DFT results

Compound; Symmetry; System; Theory; Remark; E_form [eV]
TiAl4GeO10; Amm2; neutral aluminum vacancy defect (Vac_Al) (site 2 of 2), 48-atom cell, from the pure elements; r²SCAN+D3(BJ); -; 13.26
RuCo3La2Ge4; P-4m2; neutral germanium vacancy defect (Vac_Ge) (next to 2 Co and 2 Ru), 30-atom cell, from the pure elements; r2SCAN; -; 3.12
InPd2Sr; R-3m; neutral interstitial strontium (Sr_i), 32-atom cell, from the pure elements; HSE06; doubtful: it includes the strain energy of another functional's geometry; 1.53
ScInGaN3; C2; neutral Ga vacancy (site 1 of 2), 36-atom cell, from the pure elements; PBEsol; -; 4.91
Zn2Cd4Se5Te; Cm; neutral hydrogen interstitial (H_i), 36-atom cell, from the pure elements; r²SCAN+SOC; doubtful: it includes the strain energy of another functional's geometry; 2.28
AgKCsSb; Ama2; neutral potassium vacancy defect (Vac_K), 32-atom cell, from the pure elements; HSE06; doubtful: it includes the strain energy of another functional's geometry; 1.64
Sr2PAt; R-3m; neutral antisite astatine on the phosphorus sublattice (At_P), 28-atom cell, from the pure elements; PBEsol; doubtful; 0.99
Zr3Pt4Si4; Immm; neutral Si-on-Zr antisite (13-fold site), 33-atom cell, from the pure elements; PET-MAD-S 1.6 (machine-learned potential); -; 3.90
Ga4Fe4Y3; I-42m; neutral yttrium vacancy defect (Vac_Y), 33-atom cell, from the pure elements; r2SCAN; doubtful: the cells may differ in a second way, such as a distortion that only some of them made, so their differences needn't come from the stated change; 2.06
Ru3Sc3Ge2Si; P-62m; neutral antisite silicon on the ruthenium sublattice (Si_Ru), 27-atom cell, from the pure elements; PBEsol; -; 1.48
AuRbF6; R-3; neutral fluorine vacancy defect (Vac_F), 24-atom cell, from the pure elements; LDA; -; 2.21
MnAg2GeS4; I-4; neutral manganese vacancy defect (Vac_Mn), 32-atom cell, from the pure elements; r²SCAN+rVV10; -; 3.61
NiSr2Si3; Pmm2; neutral antisite silicon on the nickel sublattice (Si_Ni), 24-atom cell, from the pure elements; HSE06; doubtful: it includes the strain energy of another functional's geometry; 0.61
Sn3Ge5Si4; Cm; neutral Ge vacancy (site 3 of 5), 36-atom cell, from the pure elements; PBEsol; doubtful; 1.50
CoMn4Ti5; P4/mmm; neutral cobalt vacancy defect (Vac_Co), 40-atom cell, from the pure elements; r²SCAN+rVV10; doubtful: it includes the strain energy of another functional's geometry; 2.30
PtSiSb; Pbca; neutral silicon vacancy defect (Vac_Si), 24-atom cell, from the pure elements; r2SCAN; -; 2.20
Ni14FeSi; P4/mmm; neutral nickel vacancy defect (Vac_Ni) (site 4 of 5), 32-atom cell, from the pure elements; MACE-MPA-0 (machine-learned potential); -; 1.33
InPd5; R32; neutral boron interstitial (B_i), 24-atom cell, Pd-rich; HSE06; doubtful: it includes the strain energy of another functional's geometry; -0.40
WCo2Si3; P-4m2; neutral cobalt vacancy defect (Vac_Co), 24-atom cell, from the pure elements; MACE-MPA-0 (machine-learned potential); -; 2.26
Y6Ge2Se3S; P-1; neutral germanium vacancy defect (Vac_Ge), 36-atom cell, from the pure elements; r²SCAN+SOC; doubtful: it includes the strain energy of another functional's geometry; 2.99
HfCrAl6; P4/mmm; neutral Cr-on-Hf antisite, 32-atom cell, from the pure elements; r2SCAN; -; 1.71
Pd6WMg; P4/mmm; neutral antisite magnesium on the palladium sublattice (Mg_Pd) (next to 2 Mg, 8 Pd and 2 W), 32-atom cell, from the pure elements; r2SCAN; -; 0.40
Zn5MgSeTe5; P3m1; neutral tellurium vacancy defect (Vac_Te) (site 5 of 5), 36-atom cell, from the pure elements; HSE06; doubtful: it includes the strain energy of another functional's geometry; 3.43
Nb2Hf2CN3; P4/mmm; neutral antisite niobium on the hafnium sublattice (Nb_Hf) (next to 2 C and 4 N), 32-atom cell, from the pure elements; PET-OMAD-S (machine-learned potential); -; 1.26